1. MgMn3Ru3P4 (space group P-6m2): r²SCAN d(log moment)/d(log volume) 1.00, bulk modulus of elasticity 163 GPa
2. La8CoPd2 (space group C2/m, #12): r²SCAN d(log moment)/d(log volume) 1.62, bulk modulus of elasticity 29.4 GPa